Calculations on Ge₂Ir₂Ta (Pnnm, orthorhombic) with DFT (r2SCAN) yield a net moment of 0.0 μB/atom. Calculations on AuS₂V (R3m, rhombohedral) with DFT (r2SCAN) yield a net moment of 0.0 μB/atom. Calculations on Fe2GaMoO6 (R3) with r2SCAN+U yield a net moment of 0.7 μB/atom. With DFT (r2SCAN), we obtain for GaPd₂Sn (P2₁, monoclinic) a net moment of 0.0 μB/atom. With DFT (r2SCAN), we obtain for Heusler AlMnPd₂ (Fm3̄m, cubic) (remark: the magnetic order is undecided) a net moment of 1.1 μB/atom. Calculations on UBe2Ge2 (I4/mmm) with DFT-PBE yield a net moment of 0.5 μB/atom. With hybrid DFT (HSE06), we obtain for AgBaLi₃S₃ (Pmm2, orthorhombic) a net moment of 0.0 μB/atom. Calculations on GdN₂Ti (R3̄m, rhombohedral) with DFT-PBE yield a net moment of 1.7 μB/atom. With DFT-PBE, we obtain for Ni₃Rb₂S₄ (P6₃/mmc, hexagonal) a net moment of 0.0 μB/atom. Calculations on LiNa₅O₂S (P4/mmm, tetragonal) with r2SCANh yield a net moment of 0.0 μB/atom. With DFT (r2SCAN), we obtain for Ni2Ga3Bi (R-3m) a net moment of 0.0 μB/atom. Calculations on Co8Ni12Al3B6 (Fm-3m) with DFT-PBEsol yield a net moment of 0.0 μB/atom. Calculations on FeSe₂Tl (C2/m, monoclinic) with r2SCAN+rVV10 yield a net moment of 0.0 μB/atom. With DFT-PBE, we obtain for Co₂Ge₂La (I4/mmm, tetragonal) a net moment of 0.0 μB/atom. With r2SCAN+rVV10, we obtain for cobalt(II) selenide (F4̄3m, cubic) a net moment of 0.0 μB/atom. Calculations on CuI₃O₉ (R3̄, rhombohedral) with r2SCAN+rVV10 (remark: the magnetic order is undecided) yield a net moment of 0.2 μB/atom. With optB86b-vdW, we obtain for antimony pentachloride (P6₃/mmc, hexagonal) a net moment of 0.0 μB/atom. With DFT (r2SCAN), we obtain for GeMnO₄ (I4₁md, tetragonal) a net moment of 0.0 μB/atom. With DFT (r2SCAN), we obtain for Ca₂GeZn (Pmn2₁, orthorhombic) a net moment of 0.0 μB/atom. With r2SCAN+rVV10, we obtain for Cs2FeCrF8 (P-62m) (remark: the magnetic order is undecided) a net moment of 0.1 μB/atom. With DFT (r2SCAN), we obtain for silver hexafluoroarsenate(V) (R3̄m, rhombohedral) a net moment of 0.0 μB/atom. Calculations on NiPtSc₄ (I422, tetragonal) with DFT (r2SCAN) yield a net moment of 0.3 μB/atom. With r2SCAN+U, we obtain for Mn₄O₈Sr (I4/m, tetragonal) (remark: the magnetic order is undecided) a net moment of 1.1 μB/atom. Calculations on GaY (I4₁/amd, tetragonal) with DFT (r2SCAN) yield a net moment of 0.1 μB/atom. Calculations on Ca₂GdNaTe₄ (I4/mmm, tetragonal) with r2SCAN+rVV10 yield a net moment of 0.0 μB/atom. With DFT (r2SCAN), we obtain for N₁₀Nb₅V (Cm, monoclinic) a net moment of 0.0 μB/atom. Calculations on Cl₃Li₄NbSe₂ (R3̄m, rhombohedral) with r2SCAN+rVV10 yield a net moment of 0.0 μB/atom. With r2SCAN+D4, we obtain for zinc cyanamide (I4̄m2, tetragonal) a net moment of 0.0 μB/atom. With DFT (r2SCAN), we obtain for LuMgTl (P6̄2m, hexagonal) a net moment of 0.0 μB/atom. With DFT (r2SCAN), we obtain for Al₄CaTh (P6/mmm, hexagonal) a net moment of 0.0 μB/atom. Calculations on CoMgMnO₄ (Imma, orthorhombic) with r2SCAN+U yield a net moment of 0.0 μB/atom. With rev-vdW-DF2, we obtain for Ca₂Cl₂Po (R3̄m, rhombohedral) a net moment of 0.0 μB/atom.